First-principles data

formula; space group; functional; result
C13H22N2O2; P-1; r2SCAN+rVV10; "electrons per atom (filled shells, C 2p) 2.8; band centre from the valence band top (filled shells, C 2p) -4.44 eV; electrons per atom (filled shells, H 1s) 0.7; band centre from the valence band top (filled shells, H 1s) -4.71 eV; electrons per atom (filled shells, O 2p) 4.7; band centre from the valence band top (filled shells, O 2p) -2.61 eV"
SnIn2Te4; P-42m; r2SCAN+rVV10; "electrons per atom (filled shells, Te 5s) 1.7; band centre from the valence band top (filled shells, Te 5s) -11.60 eV; electrons per atom (filled shells, Te 5p) 4.3; band centre from the valence band top (filled shells, Te 5p) -3.02 eV"
Au12PtPd3; P4/mmm; r²SCAN; "electrons per atom (filled shells, Pd 4d) 9.5; band centre from the Fermi level (filled shells, Pd 4d) -2.02 eV; electrons per atom (filled shells, Pt 5d) 9.3; band centre from the Fermi level (filled shells, Pt 5d) -2.23 eV; electrons per atom (filled shells, Au 5d) 9.7; band centre from the Fermi level (filled shells, Au 5d) -4.10 eV"
AuRh3Ge4; Pm; r²SCAN; "electrons per atom (filled shells, Rh 4d) 8.4; band centre from the Fermi level (filled shells, Rh 4d) -3.01 eV; electrons per atom (filled shells, Au 5d) 9.5; band centre from the Fermi level (filled shells, Au 5d) -5.66 eV; electrons per atom (filled shells, Ge 4s) 1.4; band centre from the Fermi level (filled shells, Ge 4s) -9.16 eV"
IrK2CsO4; I4/mmm; r²SCAN; "electrons per atom (filled shells, O 2p) 4.9; band centre from the valence band top (filled shells, O 2p) -2.79 eV"
Fe2SnP3O12; R-3c; r2SCAN+U; "electrons per atom (filled shells, P 3p) 1.0; band centre from the valence band top (filled shells, P 3p) -6.88 eV; electrons per atom (filled shells, O 2p) 5.1; band centre from the valence band top (filled shells, O 2p) -4.73 eV"
U3AgRb2Se8; Cm; r2SCAN+rVV10; "electrons per atom (filled shells, Rb 4p) 6.0; band centre from the Fermi level (filled shells, Rb 4p) -11.18 eV; electrons per atom (filled shells, Ag 4d) 9.8; band centre from the Fermi level (filled shells, Ag 4d) -3.50 eV; electrons per atom (filled shells, U 6d) 2.4; electrons per atom (filled shells, U 5f) 2.8"
GaNb2Hf; Cmcm; r²SCAN; "electrons per atom (filled shells, Hf 5d) 2.9; band centre from the Fermi level (filled shells, Hf 5d) -1.75 eV; electrons per atom (filled shells, Nb 4d) 4.2; band centre from the Fermi level (filled shells, Nb 4d) -1.81 eV; electrons per atom (filled shells, Ga 4s) 1.1; band centre from the Fermi level (filled shells, Ga 4s) -6.78 eV"
C4H4FN3O; P21/c; r2SCAN+rVV10; "electrons per atom (filled shells, N 2p) 3.8; band centre from the valence band top (filled shells, N 2p) -5.25 eV; electrons per atom (filled shells, F 2p) 5.2; band centre from the valence band top (filled shells, F 2p) -6.49 eV"
SnCdAg2Te4; I-42m; r2SCAN+rVV10; "electrons per atom (filled shells, Sn 5p) 2.2; electrons per atom (filled shells, Te 5s) 1.8; band centre from the valence band top (filled shells, Te 5s) -11.38 eV; electrons per atom (filled shells, Te 5p) 4.6; band centre from the valence band top (filled shells, Te 5p) -2.70 eV"
Zn2Ir5GeB2; P4/mbm; r²SCAN; "electrons per atom (filled shells, Ir 5d) 8.1; band centre from the Fermi level (filled shells, Ir 5d) -3.75 eV; electrons per atom (filled shells, Zn 3d) 10; band centre from the Fermi level (filled shells, Zn 3d) -7.67 eV; electrons per atom (filled shells, Ge 4s) 1.3; band centre from the Fermi level (filled shells, Ge 4s) -10.82 eV"
Er2NiAs2; P63/mmc; r²SCAN; "electrons per atom (filled shells, Er 5d) 2.1; electrons per atom (filled shells, Ni 3d) 9.0; band centre from the Fermi level (filled shells, Ni 3d) -1.74 eV; electrons per atom (filled shells, As 4s) 1.5; band centre from the Fermi level (filled shells, As 4s) -11.35 eV; electrons per atom (filled shells, As 4p) 3.9"